Within HSE06 on r2SCAN geometries, an O atom (bonded to 2 In, 1 Ga and 1 Zn; 3.62 Å from the defect) at interstitial H (charge -1; as a hydroxyl; nearest metals Zn at 2.4 Å, Ga at 2.5 Å, Ga at 2.7 Å, Zn at 2.9 Å and Zn at 2.9 Å) in InGaZnO<sub>4</sub> (amorphous) (remark: such values missed their lab check; a learned potential made the glass; it may ionize in a larger cell; metals trap two of the electrons, and in HSE06 such forms are almost never as stable as charge +1) is found to have an electric quadrupole coupling constant C_Q of the O-17 nucleus of 3.57 MHz.